First-principles data

A sheet of Sb2OS2 (+4.8% uniaxial strain in its plane, at right angles to a shortest lattice vector, other dimensions held) was studied in PBEsol+D3, where its ionization potential equals 5.38 eV.

Within r²SCAN, a two-dimensional structure of PbBrI (remark: doubtful) is found to have an ionization potential of 7.09 eV.

A two-dimensional structure of AsSb3Se3Te3 was studied in rVV10 (remark: doubtful), where its ionization potential equals 5.26 eV.

A two-dimensional structure of gallium telluride GaTe (in-plane uniaxial ε = +1.5%, ⊥ shortest lattice translation) was studied in HSE06@PBE, where its ionization potential equals 5.63 eV.

A two-dimensional structure of ordered WSe1.5S0.5 (ε_biax = +1% in plane) was studied in PBE (remark: doubtful), where its ionization potential equals 5.42 eV.

Within PBE+SOC, a two-dimensional structure of zirconium selenide ZrSe2 is found to have an ionization potential of 5.34 eV.

A sheet of ZrS2 was studied in r²SCAN, where its ionization potential equals 6.81 eV.

A sheet of W2Te3S was studied in PBEsol (remark: doubtful), where its ionization potential equals 4.65 eV.

A two-dimensional structure of PtSSe was studied in PBE, where its ionization potential equals 5.89 eV.

Within LDA, a sheet of Cd2ZnCl6 (+3.6% biaxial strain in its plane) is found to have an ionization potential of 8.06 eV.

A two-dimensional structure of ScSbTe3 was studied in r²SCAN (remark: doubtful), where its ionization potential equals 4.70 eV.

Within LDA, a two-dimensional structure of ordered Sn0.5Ge0.5Se is found to have an ionization potential of 4.76 eV.

A two-dimensional structure of indium sulfide InS (in-plane uniaxial ε = +3.2%, ⊥ shortest lattice translation, other dimensions kept constant) was studied in r²SCAN, where its ionization potential equals 6.50 eV.

A two-dimensional structure of zinc tungsten oxide ZnWO4 (ε_biax = +1% in plane) was studied in PBEsol, where its ionization potential equals 7.63 eV.

A two-dimensional structure of niobium rhenium sulfide NbReS4 was studied in PBE, where its ionization potential equals 5.71 eV.

A two-dimensional structure of SnZrS2Se2 (ε_biax = -1.5% in plane) was studied in HSE06 (remark: doubtful), where its ionization potential equals 6.33 eV.

A two-dimensional structure of vanadium selenide VSe2 (at the lattice parameters of NbSe2) was studied in PBE, where its ionization potential equals 5.62 eV.

Within PBEsol, a two-dimensional structure of BiSbSe2Te (ε_biax = +0.75% in plane) is found to have an ionization potential of 5.66 eV.

A sheet of In4Te2SeS (-0.75% uniaxial strain along a shortest lattice vector) was studied in PBE (remark: doubtful), where its ionization potential equals 5.26 eV.

Within PW91, a two-dimensional structure of PbSnSSe (ε_biax = +0.75% in plane) (remark: doubtful) is found to have an ionization potential of 4.71 eV.

A two-dimensional structure of GeSb2Te4 was studied in rev-vdW-DF2, where its ionization potential equals 5.11 eV.

Within LAK, a two-dimensional structure of molybdenum sulfide MoS2 (ε_biax = +0.5% in plane) is found to have an ionization potential of 6.18 eV.

Within PBEsol, a sheet of InSbS3 (on the lattice of BiSbS3) is found to have an ionization potential of 6.09 eV.

A two-dimensional structure of BiSbSeTe2 (in-plane uniaxial ε = +3.2%, ⊥ shortest lattice translation, other dimensions kept constant) was studied in PBE (remark: doubtful), where its ionization potential equals 5.33 eV.

Within PBEsol, a two-dimensional structure of magnesium iodide MgI2 is found to have an ionization potential of 6.32 eV.

Within rev-vdW-DF2, a two-dimensional structure of cadmium lead oxide CdPb3O4 (ε_biax = +2.4% in plane) (remark: doubtful) is found to have an ionization potential of 4.47 eV.

A sheet of GaS (+3% uniaxial strain in its plane, at right angles to a shortest lattice vector) was studied in PBE+D4, where its ionization potential equals 6.30 eV.

Within PBE, a two-dimensional structure of ordered Sn0.5Ge0.5O is found to have an ionization potential of 5.43 eV.

Within PBEsol, a two-dimensional structure of GeS (ε_biax = +1.5% in plane) is found to have an ionization potential of 5.19 eV.

A sheet of GaSe (+1.5% uniaxial strain in its plane, at right angles to a shortest lattice vector) was studied in PBE, where its ionization potential equals 5.77 eV.

Within PBE, a two-dimensional structure of ZrHf2S2Se4 is found to have an ionization potential of 5.72 eV.

Within HSEsol, a two-dimensional structure of ScTeCl is found to have an ionization potential of 7.61 eV.